Simulation summary

compound  space group  method  volume per atom [Å³/atom]
orthorhombic Cu2Pt3Mg  Cmmm, No. 65  r2SCAN meta-GGA  14.1
rhombohedral Th3Sc8Cs3Se16  R-3m, No. 166  DFT (PBEsol)  26.3